First-principles data

Formula  Symmetry  System  Method  Remark  Result
SiO2 film on Si3N4  -  Si atom (bonded to 3 N at 1.72 to 1.79 Å and 1 Si at 2.29 Å; bonded to the added Si; 6.2 Å into the amorphous Si3N4 from the interface) at interstitial Si (charge -2; 5.8 Å into the amorphous Si3N4 from the interface) in a stack  HSE06 ΔSCF  atoms' shifts narrowly missed their lab check; one small model of the interface; includes a wider rearrangement of the stack; a bond of the stack has broken; the frozen core made Si's shifts 12% too large in test molecules  Si 2p BE shift vs. the same atom without the defect -1.67 eV
HfO2/SiO2 bilayer on (001) silicon  -  Si atom (bonded to 3 O at 1.61 to 1.62 Å and 1 Si at 2.35 Å; bonded to the added O; 0.1 Å into the Si from the Si/SiO2 interface at the channel's upper face) at interstitial O (charge 0; 1.4 Å into the amorphous SiO2 from the Si/SiO2 interface at the channel's upper face) in a stack  PBEsol ΔSCF on HSE06 geometries  atoms' shifts narrowly missed their lab check; one small model of the interface; atoms move off their sites; the frozen core made Si's shifts 12% too large in test molecules  Si 2p core-level shift relative to the mean binding energy inside defect-free Si 2.23 eV; ΔE_init(Si 2p) relative to the mean binding energy inside the defect-free Si 1.09 eV; Si 2p final-state shift, referenced to the mean peak position in the interior of the pristine Si 1.14 eV
fully strained Si0.5Ge0.5 epilayer on (001)-oriented silicon  -  Si atom (bonded to 2 Si at 2.36 to 2.37 Å and 1 Ge at 2.56 Å; 2.0 Å from the defect's centre; 0.8 Å into the Si from the interface) at a Ge vacancy (charge 0; 0.7 Å into the Si0.5Ge0.5 from the interface) in a stack  PBEsol ΔSCF on HSE06 geometries  atoms' shifts narrowly missed their lab check; one small model of the interface; includes a wider rearrangement of the stack; atoms move off their sites; the frozen core made Si's shifts 12% too large in test molecules; includes this model's interface dipole  Si 2p XPS chemical shift relative to the average binding energy inside defect-free Si0.5Ge0.5 -0.07 eV; initial-state part of ΔEB(Si 2p) w.r.t. the mean EB of interior sites in Si0.5Ge0.5 with the defect absent 0.37 eV; Si 2p CLS, final-state term (zero at the mean line inside defect-free Si0.5Ge0.5) -0.44 eV
SiO2/4H-SiC(11-20)  -  Si atom (bonded to 3 C at 1.89 to 1.94 Å and 1 Si at 2.43 Å; 1.5 Å from the defect's centre; 0.7 Å into the 4H-SiC from the interface) at an O vacancy (charge 0; 0.6 Å into the amorphous SiO2 from the interface) in a stack  HSE06 ΔSCF  atoms' shifts narrowly missed their lab check; one small model of the interface; the frozen core made Si's shifts 12% too large in test molecules  Si 2p core-level shift relative to the mean binding energy inside defect-free 4H-SiC -0.06 eV
SiO2 on Si(110)  -  Si atom (bonded to 1 H at 1.59 Å and 3 Si at 2.32 to 2.34 Å; bonded to the added H; 6.4 Å into the Si from the interface) at interstitial H (charge +1; 7.8 Å into the Si from the interface) in a stack  HSE06 ΔSCF  atoms' shifts narrowly missed their lab check; one small model of the interface; the frozen core made Si's shifts 12% too large in test molecules  Si 2p core-level shift relative to the mean binding energy inside defect-free Si 1.12 eV
amorphous SiO2 between Ru(0001) electrodes with 1.1 more O per nm²  -  Si atom (bonded to 3 O at 1.65 to 1.67 Å and 1 N at 1.65 Å; bonded to the added N; 5.4 Å into the amorphous SiO2 from the electrode's outer plane) at N on O's site (4.4 Å into the amorphous SiO2 from the electrode's outer plane) in a stack  PBEsol ΔSCF on r2SCAN geometries  atoms' shifts narrowly missed their lab check; one small model of the interface; the shift's zero is unsure by a few tenths of an eV; the frozen core made Si's shifts 12% too large in test molecules  EB(Si 2p) − ⟨EB⟩(Si 2p in defect-free amorphous SiO2, 3–5.5 Å from the metal) -2.34 eV; Si 2p core-level shift in the initial-state approximation, referenced to the average over sites 3–5.5 Å from the metal in defect-free a-SiO2 -1.41 eV; total minus initial-state Si 2p binding-energy shift, both referenced to the average 3–5.5 Å from the metal in amorphous SiO2 without the defect -0.93 eV
amorphous SiO2 on monolayer MoS2  -  Si atom (bonded to 3 O at 1.65 to 1.66 Å and 1 Si at 2.42 Å; 1.4 Å from the defect's centre; 3.3 Å into the amorphous SiO2 from the interface) at an O vacancy (charge 0; 2.7 Å into the amorphous SiO2 from the interface) in a stack  HSE06 ΔSCF on HSE06+D3(BJ) geometries  atoms' shifts narrowly missed their lab check; one small model of the interface; the frozen core made Si's shifts 12% too large in test molecules  Si 2p BE shift vs. the same atom without the defect -0.68 eV
Ge (germanium)  -  pair made of a substitutional bismuth atom and a substitutional silicon atom, at the measured lattice, charge +1, atom: Si with 3 Ge at 2.39 Å and 1 Bi at 2.64 Å, part of the defect  PBEsol ΔSCF on r2SCAN geometries  such values missed their lab check; one k-point can split like atoms by about 0.3 eV; the frozen core may make Si's shifts 10 to 20% too large  ΔEB(Si 2p) relative to Si_Ge (q = 0) 0.31 eV
Al2O3 on (001) silicon  -  Si atom (bonded to 1 H at 1.67 Å and 4 Si at 2.35 to 2.53 Å; bonded to the added H; 8.4 Å into the Si from the interface) at interstitial H (charge -1; 7.4 Å into the Si from the interface) in a stack  PBEsol ΔSCF on HSE06 geometries  atoms' shifts narrowly missed their lab check; one small model of the interface; the frozen core made Si's shifts 12% too large in test molecules  Si 2p BE shift vs. the same atom without the defect -0.43 eV; initial-state component of the Si 2p CLS vs. the same atom in the defect-free cell -0.44 eV; screening part of the defect-induced Si 2p core-level shift (same atom, with vs. without the defect) 0.01 eV
alpha-aluminum(III) oxide  R-3c, #167  pair made of magnesium at the aluminum position and silicon at the aluminum position, charge 0, atom: Si with 6 O at 1.80 to 1.84 Å, part of the defect  HSE06 ΔSCF on r2SCAN geometries  such values missed their lab check; the frozen core may make Si's shifts 10 to 20% too large  ΔEB(Si 2p) relative to Si_Al (q = +1) -0.51 eV
Si4O5N2 on Si(001)  -  Si atom (bonded to 2 O at 1.58 to 1.64 Å and 2 N at 1.74 to 1.77 Å; bonded to the added O; 2.0 Å into the amorphous Si4O5N2 from the interface) at a Si dangling bond (backed by two N and one O) with added O (charge -1; 2.7 Å into the amorphous Si4O5N2 from the interface) in a stack  r2SCAN ΔSCF on HSE06 geometries  atoms' shifts narrowly missed their lab check; one small model of the interface; the frozen core made Si's shifts 12% too large in test molecules  Si 2p BE shift vs. the same atom without the defect -0.43 eV
amorphous SiO2 on amorphous InGaZnO4 (model 2)  -  Si atom (bonded to 1 F at 1.57 Å and 3 O at 1.61 to 1.64 Å; bonded to the added F; 5.8 Å into the amorphous SiO2 from the other interface) at an O vacancy with added 2 F (charge 0; 5.3 Å into the amorphous SiO2 from the interface) in a stack  PBEsol ΔSCF on HSE06 geometries  atoms' shifts narrowly missed their lab check; one small model of the interface; the frozen core made Si's shifts 12% too large in test molecules  EB − ⟨EB⟩ for Si 2p (average taken inside the amorphous SiO2 without the defect) 0.35 eV; initial-state Si 2p CLS vs. the mean line of the defect-free a-SiO2 interior 0.17 eV; final-state relaxation component of the silicon 2p photoemission shift from the average line inside the amorphous SiO2 before the defect is introduced 0.18 eV